calcium tin sulfide (Ca2SnS4) (No. 55) | SevenNet-0 (machine-learned potential) | formation enthalpy: -1.37 eV/atom
Hf2PdAl3 (R-3m) | OFR2 | formation enthalpy: -0.65 eV/atom
W2Si3C5 (R3m) | revTPSS (remark: doubtful: it includes the strain energy of another functional's geometry) | formation enthalpy: 0.08 eV/atom
MnPtS4 (P-1) | LDA (remark: doubtful: it includes the strain energy of another functional's geometry) | formation enthalpy: -0.52 eV/atom
ordered SnS1.25Se0.75 (No. 6) | LDA (remark: doubtful: it includes the strain energy of another functional's geometry) | formation enthalpy: -0.45 eV/atom
Rb5HBr3F (No. 8) | PBEsol+D3(BJ) | formation enthalpy: -1.94 eV/atom
CaPtBN (P4/nmm) | rMS-RPBEl (remark: doubtful: it includes the strain energy of another functional's geometry) | formation enthalpy: -0.94 eV/atom
indium aluminum gallium antimonide (InAlGa2Sb4) (No. 82) | PET-OMAD-S+D3(BJ) (machine-learned potential) | formation enthalpy: -0.03 eV/atom